Computed values

When C30H28CuN8O6S2 (P-1, No. 2) is calculated with r2SCAN+rVV10, the S quadrupolar coupling magnitude is 34.3 MHz and the highest S NQR frequency is 17.2 MHz. We ran hybrid DFT (HSE06) on CuCoMnO4 (P4_122, No. 91) and found that its calculated energy gap is 0.90 eV. When BaAgNpO5 (C2/c) is calculated with r2SCAN shifted to the HSE06 gap + spin-orbit coupling, the real part of the refractive index at 589 nm with the electric field 15° off the a axis is 2.26, the refractive index (589 nm, 41° from c) is 2.40 and the n (E ∥ b, λ = 589 nm) is 2.44. We ran r2SCAN+rVV10 shifted to the HSE06 gap on Ba3YAs3 (P21/c) and found that its real part of the refractive index at 589 nm with the electric field 39° off the a axis is 3.30, its refractive index (589 nm, 44° from c) is 3.55 and its n (E ∥ b, λ = 589 nm) is 3.70.